Computed values

Calculations on a niobium-on-zirconium substitution in monoclinic ZrO2 (μ_tot(q = +1) = 0 μB, μ_tot(q = 0) = 1 μB) with DD-r²SCAN (remark: such values missed their lab check) yield an Eem^vert (e⁻ capture, initial q = +1) of 0.94 eV and an E_opt (vertical), electron photoionization to the conduction band from charge 0 of 2.81 eV. Calculations on cubic SrTiO3 (Pm-3m) doped with La on 12.5% of the Sr sites (2.1×10²¹ cm⁻³) (periodic charge-neutral doping, pristine r2SCAN lattice constants, SOC not included) with LAK on r²SCAN geometries (remark: not checked against measurements; forms that distort the whole host were lower) yield an EF − EC (rigid-band approximation, undoped host at the same electron concentration) of 0.214 eV and a rigid-band density of states at the Fermi level of the undoped host at the same electron concentration of 1.7e+22 per eV per cm³. With r²SCAN-D4/SMD//B3LYP-D4, we obtain for HF2⁻ cleavage of Si-O in Si(CH2OH)(OH)2-OSiH3(aq), a cluster model of a low-κ film or a silane monolayer (1 M etchant, 3 more waters treated explicitly, associative channel) (remark: this method missed its lab check) a free energy of activation ΔG_act (25 °C, max. rise from reactants or any prior minimum) of 34.8 kJ/mol and a log10(k_Eyring/s⁻¹) per bond at 25 °C with 1 mol/L etchant of 6.7. Calculations on a polar o-phase (Pca21) Hf0.5Zr0.5O2 (001) layer between two grounded Si-terminated CoSi2 (001) contacts (8 cation planes thick, ordered alloy, fluorite-type CoSi2 strained to fit the film, abrupt single-domain model, polarization counted from cubic fluorite, with 1/2 O removed and 1/2 N added for each outermost cation at its top interface) with PBEsol on r²SCAN+rVV10 geometries (remark: not checked against measurements; the electrode is strained by up to 5.1%; such voltages were far off in lab checks, mostly with the wrong sign) yield an internal bias voltage at zero displacement field (top minus bottom electron barrier height) of 0.19 V. Calculations on the recoil ejection of OH from the surface of initially clean a-HfO2 carrying 0.8 HBr per square nanometre (OH with 2 O-Hf bonds to the surface given 8.44 eV of translational energy straight out along the normal, its O starting 1.17 Å under the highest atom, single run in a 1.19 nm² cell at 0 K) with r²SCAN molecular dynamics (remark: a learned potential made the glass) yield a restoring force on OH at 62.64 fs of 0.50 eV/Å and a restoring force on OH at 79.29 fs of 0.38 eV/Å. Calculations on the surface dissociation step CO2* + * → CO* + O* on Hf/N-terminated HfN(100) with RPBE//rev-vdW-DF2 (remark: not checked against measurements) yield a reaction energy relative to isolated adsorbed species, without coadsorbate interactions of -0.23 eV. Calculations on an iron-on-nitrogen substitution in TaN (P-6m2) with optB86b-vdW on r²SCAN geometries yield a μ(Fe) of 0 μ_B. Calculations on a cerium-on-gallium substitution in GaN (charge state +1) with r2SCAN yield a Ce displacement from the ideal lattice site of 0.08 Å. Calculations on interstitial hydrogen next to a zirconium-on-aluminum substitution in α-Al2O3 (R-3c) (charge -1, spin 1/2, about C1 symmetry, nucleus: Zr with 1 H at 1.77 Å and 6 O at 2.07 to 2.22 Å, part of the defect and with the most spin) with PBEsol on HSE06 geometries yield a ∫(ρ↑ − ρ↓) dV over the atom's Voronoi cell of 0.610 electrons. Calculations on an N vacancy with added 2 H near the interface of Al2O3 on GaN(0001) (0.9 Å into the GaN from interface 2, the N face, (000-1), of GaN against Al2O3) with HSE06 (remark: one site in one model; not checked against measurements) yield a reaction energy ΔE of passivation by atom exchange with H2 molecules, for a Fermi level in the middle of the GaN band gap (ΔE < 0 if exothermic) of -0.55 eV. Calculations on Bi on Au's site in AuAl2 (Fm-3m) (rich limits set by the pure elements or spontaneous vacancies, ignoring other compounds) with optB86b-vdW on r²SCAN geometries (remark: not checked against measurements) yield a solution energy of Bi under Au-rich conditions, relative to bulk Bi of 2.81 eV and a solution energy of Bi under Al-rich conditions, relative to bulk Bi of 1.49 eV. With DD-r²SCAN, we obtain for a magnesium-on-silicon substitution next to a boron-on-silicon substitution in alpha-quartz SiO2 (lowest-energy configuration for each charge state) (remark: not checked against measurements) a relaxation volume for q = -2, EF at the VBM of 5.6 Å3 and a relaxation volume for q = -2, EF at the CBM of -35.7 Å3.